crystal; symmetry; functional; volume [Å³ per atom]
ordered CoSi1.5Ge0.5; No. 224; SOGGA11; 14